DFT results

* tetragonal PdIn3 in I4/mmm: DFT-PBEsol E_f -0.1 eV/atom
* tetragonal PbHgSSe in P4/mmm: AM05 E_f -0.3 eV/atom
* monoclinic Y2Sc3N5 in C2/m: DFT-PBEsol E_f -1.9 eV/atom
* rhombohedral Mg2PCl in R3m: DFT (LDA) (remark: doubtful: it relaxed to a cell whose proportions differ from the given one's by over 8%) E_f -0.9 eV/atom
* HfPtSi in Pnma: DFT-PBEsol E_f -1.2 eV/atom
* tetragonal RuCo2Si6 in I4/mmm: RPBE E_f -0.4 eV/atom
* Hg2SSe in P3m1: rSCAN (remark: doubtful: it includes the strain energy of another functional's geometry) E_f -0.3 eV/atom
* trigonal ordered ReS0.5Se0.5Te in P3m1: DFT (LDA) E_f 0.0 eV/atom